Computed values

SbInNi2O6 (R3); PBEsol (remark: not the ground state); calculated bandgap energy: 0.00 eV
Mg2InVO6 (Cc); PET-OMAD-S (machine-learned potential); G_H: 33.08 GPa; Hill-averaged Young's modulus: 89.46 GPa; Voigt-Reuss-Hill Poisson ratio ν_VRH: 0.352; longitudinal sound velocity v_l (polycrystalline): 5.782 km s⁻¹; transverse wave speed c_T in a polycrystalline solid: 2.763 km s⁻¹; Debye temperature Θ_D from the average sound velocity: 405.3 K
HfSn3S8 (R-3m); mBJ; conduction-band effective mass: 0.51 m_e
Hf3VO8 (P-4m2), at 6 GPa; r2SCAN; max. atomic spin moment m_s: 1.104 μB
Hf3ZrS6Se2 (Pm), +1.5% isotropic strain within the (001) plane; PBE+D3(BJ); conduction-band effective mass: 0.54 m_e
NiAg2 (I4/mmm); LDA; ΔH_f: 0.18 eV/atom
HgMnTe2 (P-4m2), (001) biaxial strain, ε_∥ = +1.5%, ε_⊥ = 0; PBE; mean nearest-neighbor separation: 2.781 Å; shortest Te–X distance (X in the first shell): 2.741 Å; distance from Te to its farthest first-shell neighbor: 2.903 Å
CuGeSb2S5 (P3m1), +1% isotropic strain within the (0001) plane; r2SCAN; DOS within ~0.2 eV of E_F: 0.472 states/eV per atom
WCoAl10 (R-3); PBEsol; density: 4.775 g cm⁻³; mean nearest-neighbor separation: 2.666 Å; lattice constant a: 4.875 Å; c lattice constant: 25.98 Å; mean W-site bond distance (CN = 12): 2.770 Å
tantalum (Ta) (Im-3m); r2SCAN; DOS within ~0.2 eV of E_F: 1.256 states/eV per atom; average Fermi velocity: 6.175 10⁵ m/s; G_H: 63.90 GPa; Hill-averaged Young's modulus: 173.4 GPa; C11: 270.1 GPa; C12: 168.0 GPa; vs observed: shear modulus 68.7 GPa (bcc), Young's modulus 190 GPa (wire, 0.08 mm diameter), C11 267 GPa (single crystal, 300 K), C12 161 GPa (single crystal, 300 K)
Ge5Si7 (Cm); PBE; ΔH_f: 0.02 eV/atom
CdZnC4N4S4 (I-4), under uniaxial strain of +1.2% in the [001] direction; PET-OMAD-S (machine-learned potential); mean atomic volume: 20.5 Å³ per atom
zinc orthotellurate (Zn3TeO6) (R3), (0001) biaxial strain, ε_∥ = -3.6%, ε_⊥ = 0; PBEsol (remark: doubtful); E_strain: 42.57 meV atom⁻¹
In2GaP3 (Cm), atomic ordering with P1 symmetry; PBE0 (remark: doubtful: it includes the strain energy of another functional's geometry); ΔE vs. Imm2 order: 7.934 meV atom⁻¹
SnNaTeSe (R3m), at a pressure of 8 GPa; PBEsol; mean atomic volume: 23.4 Å³ per atom
Mo3Ru3Co (R3m), +3% isotropic strain within the (0001) plane; PET-OMat-S (machine-learned potential); E_strain: 34.57 meV atom⁻¹; ⟨σ_∥⟩ (tension positive): 12.09 GPa